{"compound": "Ta3Nb2CN4", "space_group": "P-6m2", "method": "SCAN", "formation energy [eV per atom]": -1.11}
{"compound": "monoclinic Li₃H₃N₂", "space_group": "Pm, monoclinic", "method": "r2SCAN meta-GGA", "formation energy [eV per atom]": -0.55}